compound  symmetry  method  remark  result
FeOSe  P21/c, monoclinic  HSE06  -  high-frequency dielectric constant ε∞ 8.41; optical index n 2.90; optical anisotropy Δn 0.489; normal-incidence reflectance below the band gap 0.237; high-frequency polarizability α∞ 7.25 Å³ per formula unit
RuCoF6  R-3, rhombohedral  HSE06  -  high-frequency dielectric constant ε∞ 2.86; optical index n 1.69; optical anisotropy Δn 0.035; normal-incidence reflectance below the band gap 0.066; high-frequency polarizability α∞ 9.09 Å³ per formula unit
Bi2S3O12  C2/c, monoclinic  HSE06  -  high-frequency dielectric constant ε∞ 2.70; optical index n 1.64; optical anisotropy Δn 0.032; normal-incidence reflectance below the band gap 0.059; high-frequency polarizability α∞ 25.3 Å³ per formula unit
Cd4MgS5  R3m, rhombohedral  r2SCAN and r2SCAN+rVV10  -  high-frequency dielectric constant ε∞ 5.09; lattice contribution to the static dielectric constant 3.17; optical index n 2.26; optical anisotropy Δn 0.011; normal-incidence reflectance below the band gap 0.149; high-frequency polarizability α∞ 33.8 Å³ per formula unit
SnGaF5  C2/c, monoclinic  r²SCAN  has imaginary modes  high-frequency dielectric constant ε∞ 2.79; optical index n 1.67; optical anisotropy Δn 0.100; normal-incidence reflectance below the band gap 0.063; high-frequency polarizability α∞ 8.73 Å³ per formula unit; highest polar LO phonon frequency 595 1/cm
ZrTe5  Cm  r2SCAN and r2SCAN+rVV10  -  high-frequency dielectric constant ε∞ 21.6; lattice contribution to the static dielectric constant 57.5; optical index n 4.64; optical anisotropy Δn 2.611; normal-incidence reflectance below the band gap 0.417; high-frequency polarizability α∞ 40.9 Å³ per formula unit
Rb2AgI3  Pnma  r2SCAN and r2SCAN+rVV10  -  high-frequency dielectric constant ε∞ 3.36; lattice contribution to the static dielectric constant 2.24; optical index n 1.83; optical anisotropy Δn 0.039; normal-incidence reflectance below the band gap 0.086; high-frequency polarizability α∞ 25.7 Å³ per formula unit
TiP2S6  Fdd2, orthorhombic  r²SCAN  -  high-frequency dielectric constant ε∞ 5.53; lattice contribution to the static dielectric constant 3.82; optical index n 2.35; optical anisotropy Δn 0.589; normal-incidence reflectance below the band gap 0.163; high-frequency polarizability α∞ 34.1 Å³ per formula unit
MgB12C2  Imma, orthorhombic  HSE06  -  high-frequency dielectric constant ε∞ 7.08; optical index n 2.66; optical anisotropy Δn 0.104; normal-incidence reflectance below the band gap 0.206; high-frequency polarizability α∞ 17.4 Å³ per formula unit
W2AgBaO8  P-1, triclinic  r2SCAN and HSE06  -  high-frequency dielectric constant ε∞ 4.62; lattice contribution to the static dielectric constant 10.1; optical index n 2.15; optical anisotropy Δn 0.635; normal-incidence reflectance below the band gap 0.133; high-frequency polarizability α∞ 23.9 Å³ per formula unit
HoCsS2  P63/mmc, hexagonal  r2SCAN and r2SCAN+rVV10  -  high-frequency dielectric constant ε∞ 4.68; lattice contribution to the static dielectric constant 6.61; optical index n 2.16; optical anisotropy Δn 0.118; normal-incidence reflectance below the band gap 0.135; high-frequency polarizability α∞ 14.8 Å³ per formula unit
MnMg3Te4  P-4m2, tetragonal  r2SCAN+rVV10 and PBEsol+U  -  high-frequency dielectric constant ε∞ 5.86; lattice contribution to the static dielectric constant 2.19; optical index n 2.42; optical anisotropy Δn 0.012; normal-incidence reflectance below the band gap 0.173; high-frequency polarizability α∞ 38.7 Å³ per formula unit
Al3NdPb2O8  Pn-3m, cubic  HSE06  -  high-frequency dielectric constant ε∞ 3.46; optical index n 1.86; optical anisotropy Δn 0.000; normal-incidence reflectance below the band gap 0.091; high-frequency polarizability α∞ 23.4 Å³ per formula unit
InGeSbO6  P42nm, tetragonal  r²SCAN  -  high-frequency dielectric constant ε∞ 4.19; lattice contribution to the static dielectric constant 8.38; optical index n 2.05; optical anisotropy Δn 0.078; normal-incidence reflectance below the band gap 0.118; high-frequency polarizability α∞ 12.4 Å³ per formula unit
CrLaSrO4  I4mm, tetragonal  r2SCAN+U and HSE06  -  high-frequency dielectric constant ε∞ 4.39; lattice contribution to the static dielectric constant 16.6; optical index n 2.09; optical anisotropy Δn 0.037; normal-incidence reflectance below the band gap 0.125; high-frequency polarizability α∞ 11.8 Å³ per formula unit
BiLaO3  R3c, rhombohedral  r²SCAN  -  high-frequency dielectric constant ε∞ 5.09; lattice contribution to the static dielectric constant 18.3; optical index n 2.26; optical anisotropy Δn 0.047; normal-incidence reflectance below the band gap 0.149; high-frequency polarizability α∞ 11.8 Å³ per formula unit
AuCuS  Cmcm, orthorhombic  r²SCAN  -  high-frequency dielectric constant ε∞ 10.0; lattice contribution to the static dielectric constant 2.67; optical index n 3.16; optical anisotropy Δn 0.927; normal-incidence reflectance below the band gap 0.270; high-frequency polarizability α∞ 11.1 Å³ per formula unit
V6Fe4Mn3O24  P-1, triclinic  HSE06  -  high-frequency dielectric constant ε∞ 4.55; optical index n 2.13; optical anisotropy Δn 0.058; normal-incidence reflectance below the band gap 0.131; high-frequency polarizability α∞ 60.9 Å³ per formula unit
Bi2NiO6  Pnnm  HSE06  -  high-frequency dielectric constant ε∞ 6.47; optical index n 2.54; optical anisotropy Δn 0.157; normal-incidence reflectance below the band gap 0.190; high-frequency polarizability α∞ 18.3 Å³ per formula unit
RuInCa2O6  C2/m, monoclinic  HSE06  -  high-frequency dielectric constant ε∞ 5.06; optical index n 2.25; optical anisotropy Δn 0.044; normal-incidence reflectance below the band gap 0.148; high-frequency polarizability α∞ 16.9 Å³ per formula unit
Cu2YO4  I41/a, tetragonal  r2SCAN and HSE06  -  high-frequency dielectric constant ε∞ 5.83; lattice contribution to the static dielectric constant 5.57; optical index n 2.41; optical anisotropy Δn 0.345; normal-incidence reflectance below the band gap 0.172; high-frequency polarizability α∞ 11.2 Å³ per formula unit
FeBiY2O7  Imma, orthorhombic  r2SCAN+U and HSE06  has imaginary modes  high-frequency dielectric constant ε∞ 4.87; optical index n 2.21; optical anisotropy Δn 0.179; normal-incidence reflectance below the band gap 0.142; high-frequency polarizability α∞ 18.9 Å³ per formula unit; highest polar LO phonon frequency 672 1/cm
Ag6Mo2O7ClF3  P3m1  r²SCAN  -  high-frequency dielectric constant ε∞ 4.57; lattice contribution to the static dielectric constant 6.50; optical index n 2.14; optical anisotropy Δn 0.048; normal-incidence reflectance below the band gap 0.131; high-frequency polarizability α∞ 36.8 Å³ per formula unit
CuGdSrSe3  Pnma, orthorhombic  HSE06  -  high-frequency dielectric constant ε∞ 6.44; optical index n 2.54; optical anisotropy Δn 0.155; normal-incidence reflectance below the band gap 0.189; high-frequency polarizability α∞ 22.6 Å³ per formula unit
Ga3ScN4  Cm, monoclinic  HSE06  -  high-frequency dielectric constant ε∞ 5.41; optical index n 2.32; optical anisotropy Δn 0.030; normal-incidence reflectance below the band gap 0.159; high-frequency polarizability α∞ 13.8 Å³ per formula unit
MgAl2Cl8  C2/c  HSE06  -  high-frequency dielectric constant ε∞ 2.59; optical index n 1.61; optical anisotropy Δn 0.043; normal-incidence reflectance below the band gap 0.054; high-frequency polarizability α∞ 23.0 Å³ per formula unit
MnK2O4  Pnma, orthorhombic  HSE06  -  high-frequency dielectric constant ε∞ 2.75; optical index n 1.66; optical anisotropy Δn 0.044; normal-incidence reflectance below the band gap 0.061; high-frequency polarizability α∞ 10.1 Å³ per formula unit
Cs3SbS3  P213, cubic  HSE06  -  high-frequency dielectric constant ε∞ 3.51; optical index n 1.87; optical anisotropy Δn 0.000; normal-incidence reflectance below the band gap 0.093; high-frequency polarizability α∞ 29.0 Å³ per formula unit
InGdBa3S6  R-3c, rhombohedral  r2SCAN+rVV10 and HSE06  -  high-frequency dielectric constant ε∞ 5.27; lattice contribution to the static dielectric constant 9.32; optical index n 2.30; optical anisotropy Δn 0.116; normal-incidence reflectance below the band gap 0.155; high-frequency polarizability α∞ 41.1 Å³ per formula unit
Sm(OH)2Cl  Pnma  HSE06  -  high-frequency dielectric constant ε∞ 3.21; optical index n 1.79; optical anisotropy Δn 0.040; normal-incidence reflectance below the band gap 0.080; high-frequency polarizability α∞ 7.54 Å³ per formula unit
Al3Li4Ge3O12I sodalite  -  HSE06  -  high-frequency dielectric constant ε∞ 2.59; optical index n 1.61; optical anisotropy Δn 0.000; normal-incidence reflectance below the band gap 0.055; high-frequency polarizability α∞ 27.5 Å³ per formula unit
Ni2MgO4  I41/a, tetragonal  PBEsol+U  -  high-frequency dielectric constant ε∞ 10.5; lattice contribution to the static dielectric constant 3.59; optical index n 3.23; optical anisotropy Δn 0.168; normal-incidence reflectance below the band gap 0.278; high-frequency polarizability α∞ 12.7 Å³ per formula unit